We ran PET-MAD-S 1.6 (machine-learned potential) on Al3Ru4Nb in Cmmm (-1.6% biaxial strain parallel to (100)) and found that its volume is 13.7 Å³/atom.